Calculations on PdSn3 (#59) (biaxially strained by +1% in the (001) plane, cell otherwise fixed) with GGA-PBEsol (remark: doubtful: the k-mesh, or the interpolation on it, may be too coarse) yield a N(E) within ~0.2 eV of EF of 0.457 states/eV per atom.
With MVS, we obtain for CoPtNiSi3 (Pmm2) (-3.6% uniaxial strain along [100]) a N(E) within ~0.2 eV of EF of 0.520 states/eV per atom.
Calculations on Sc2ZnAl (#123) with GGA-PBEsol yield a N(E) within ~0.2 eV of EF of 0.642 states/eV per atom, a mean Fermi speed of 3.236 10⁵ m/s, an isotropic shear modulus μ (Hill approximation) of 48.56 GPa, a Young's modulus (Voigt–Reuss–Hill average) of 121.9 GPa, a VRH Poisson's ratio of 0.255 and a longitudinal wave velocity of the polycrystalline aggregate of 5.992 km s⁻¹.
With vdW-DF-C09, we obtain for ZrRuSi (P-62m) a N(E) within ~0.2 eV of EF of 0.456 states/eV per atom.
With WC, we obtain for Mg4CuGa (I422) (at 4 GPa) a N(E) within ~0.2 eV of EF of 0.355 states/eV per atom.
With OFR2, we obtain for CaCrRh2 (#123) (at a pressure of 9 GPa) a N(E) within ~0.2 eV of EF of 0.620 states/eV per atom, a mean Fermi speed of 3.856 10⁵ m/s, a degree of spin polarisation around EF of 29.52 % and a largest atomic spin magnetic moment of 2.089 Bohr magnetons.
With r²SCAN, we obtain for stumpflite (PtSb) a N(E) within ~0.2 eV of EF of 0.442 states/eV per atom, a mean Fermi speed of 7.727 10⁵ m/s, an isotropic shear modulus μ (Hill approximation) of 33.69 GPa, a Young's modulus (Voigt–Reuss–Hill average) of 93.46 GPa, an elastic stiffness coefficient c11 of 181.2 GPa and an elastic stiffness coefficient c12 of 119.6 GPa.
With HSE06, we obtain for Y4Rh2Co2BC (#139) (-1.5% [001] uniaxial strain, lateral dimensions fixed) a N(E) within ~0.2 eV of EF of 0.300 states/eV per atom, a degree of spin polarisation around EF of 0.12 % and a largest atomic spin magnetic moment of 1.438 Bohr magnetons.
With LDA, we obtain for YSc2Si4 (Immm) a N(E) within ~0.2 eV of EF of 0.330 states/eV per atom.
Calculations on CrCo6Sn (#123) with MS1 yield a N(E) within ~0.2 eV of EF of 0.709 states/eV per atom, a degree of spin polarisation around EF of 28.16 % and a largest atomic spin magnetic moment of 2.893 Bohr magnetons.
With WC, we obtain for Cd5S2SeTe2 (#107) a N(E) within ~0.2 eV of EF of 0.169 states/eV per atom.
Calculations on VRuCoGa (F-43m) with GGA-PBEsol yield a N(E) within ~0.2 eV of EF of 0.920 states/eV per atom, a mean Fermi speed of 1.782 10⁵ m/s, a degree of spin polarisation around EF of 78.65 % and a largest atomic spin magnetic moment of 0.695 Bohr magnetons.
Calculations on Mn2Rh3Sb (#164) with AM05 yield a N(E) within ~0.2 eV of EF of 0.601 states/eV per atom, a degree of spin polarisation around EF of -6.20 % and a largest atomic spin magnetic moment of 3.695 Bohr magnetons.
With r²SCAN, we obtain for Hf2Sn (#139) (-1.5% isotropic strain within the (001) plane) (remark: doubtful: the average over energy may be far from the value at the Fermi level itself, and can even change the other way) a N(E) within ~0.2 eV of EF of 0.467 states/eV per atom.
With GGA-PBEsol, we obtain for Pd4Cu3Sn2 (#12) a N(E) within ~0.2 eV of EF of 0.281 states/eV per atom.
With r2SCAN+SOC, we obtain for A15 V3Sn (#223) (-1% isotropic strain within the (111) plane) (remark: doubtful: the average over energy may be far from the value at the Fermi level itself, and can even change the other way) a N(E) within ~0.2 eV of EF of 1.395 states/eV per atom.
With LDA, we obtain for Sc4SnSbTe2 (#10) a N(E) within ~0.2 eV of EF of 0.360 states/eV per atom.
Calculations on Ba2FeIr4Ge3 (#115) with LDA yield a N(E) within ~0.2 eV of EF of 0.617 states/eV per atom, a degree of spin polarisation around EF of -35.88 % and a largest atomic spin magnetic moment of 3.014 Bohr magnetons.
With HSE03+SOC, we obtain for Hf4Ru5Zn (#123) (at a pressure of 15 GPa) a N(E) within ~0.2 eV of EF of 0.261 states/eV per atom.
With r²SCAN, we obtain for Cu3In2 (#70) a N(E) within ~0.2 eV of EF of 0.309 states/eV per atom.
With LDA, we obtain for WMo2Ni2 (I4mm) a N(E) within ~0.2 eV of EF of 0.369 states/eV per atom.
Calculations on SnTe2 (tin ditelluride) (#194) with HSE06 (remark: doubtful) yield a N(E) within ~0.2 eV of EF of 0.297 states/eV per atom.
Calculations on AgCu3Zn4 (#123) (under uniaxial strain of -0.75% in the [001] direction) with r²SCAN yield a N(E) within ~0.2 eV of EF of 0.231 states/eV per atom.
Calculations on AmI3 (americium(III) iodide) (#176) with r²SCAN (remark: doubtful) yield a N(E) within ~0.2 eV of EF of 1.326 states/eV per atom, a degree of spin polarisation around EF of 98.80 %, an elastic stiffness coefficient c11 of 10.53 GPa, an elastic stiffness coefficient c12 of 16.17 GPa, an elastic stiffness coefficient c13 of 17.71 GPa and an elastic stiffness coefficient c33 of 39.08 GPa.
Calculations on W5Rh (P4/mmm) with LDA (VWN) yield a N(E) within ~0.2 eV of EF of 1.056 states/eV per atom.
Calculations on Co7Ni2Cu (#156) (at a pressure of 4 GPa) with GGA-PBEsol yield a N(E) within ~0.2 eV of EF of 0.860 states/eV per atom, a degree of spin polarisation around EF of -62.95 % and a largest atomic spin magnetic moment of 1.574 Bohr magnetons.
Calculations on Ta5Cr2 (#12) with r2SCAN+rVV10 yield a N(E) within ~0.2 eV of EF of 0.909 states/eV per atom.
With LDA, we obtain for Au2InSb2 (#194) (remark: doubtful) a N(E) within ~0.2 eV of EF of 0.363 states/eV per atom.
With r²SCAN, we obtain for CrFe5Tl2 (#139) (remark: doubtful) a N(E) within ~0.2 eV of EF of 0.676 states/eV per atom, a degree of spin polarisation around EF of -47.26 %, an elastic stiffness coefficient c11 of 181.6 GPa, an elastic stiffness coefficient c12 of 25.25 GPa, an elastic stiffness coefficient c13 of 73.38 GPa and an elastic stiffness coefficient c33 of 122.3 GPa.
With v2-sregTM, we obtain for cubic perovskite SrTaO3 (Pm-3m) (+4.5% biaxial strain in the (110) plane) a N(E) within ~0.2 eV of EF of 0.250 states/eV per atom.
Calculations on HfCo2NiSi5 (#156) (under uniaxial strain of -0.8% in the [0001] direction) with GGA-PBEsol yield a N(E) within ~0.2 eV of EF of 0.400 states/eV per atom, a ΔE vs. the undeformed cell of 0.469 meV atom⁻¹ and a uniaxial stress σ (positive in tension) of -1.119 GPa.
Calculations on Sb3Te4 (#166) (lattice fixed to that of Sb3Se4) with mBEEF yield a N(E) within ~0.2 eV of EF of 0.488 states/eV per atom.